DFT results

Compound  System  Theory  Remark  Result
bare Cu(111)  C atom (in C8H13Pt; bonded to 3 H and C) of the adsorbed product of the step Pt(MeCp)Me3 → Pt(MeCp)Me2* + Me*, coverage 1.14 per nm²  r2SCAN+rVV10  the product may have lower forms  carbon–hydrogen bond length 1.09 angstrom; C–C bond length 1.49 angstrom; z coordinate relative to the highest non-hydrogen atom of the slab without adsorbate 4.2 angstrom
pristine RuAl (110) facet  C atom (bonded to H, 2 C and Ru; C-C 1.50 to 1.51 Å, C-Ru 2.14 Å) of intact adsorbed RuCp2, adsorbate coverage of 1.00 per nm²  r2SCAN+rVV10  partly dissociated, with a bond stretched by over 18%; at best metastable, as a reacted form is lower  carbon–hydrogen bond length 1.10 angstrom; z coordinate relative to the highest non-hydrogen atom of the slab without adsorbate 2.5 angstrom
(100)-oriented Si0.5Ge0.5 with a bare surface (tilted dimers, p(2×2) superstructure)  C atom (in CH3; bonded to 3 H, and to Si of the surface) of reacted AlMe2Cl (split into CH3AlCl (on Ge and Si) and CH3 (on Si)), adsorbate coverage of 0.82 per nm²  r2SCAN+rVV10  one random arrangement of the alloy; other products may be lower  carbon–hydrogen bond length 1.09 angstrom; length of the C-Si bond to the substrate 1.88 angstrom; z coordinate relative to the highest non-hydrogen atom of the slab without adsorbate 1.3 angstrom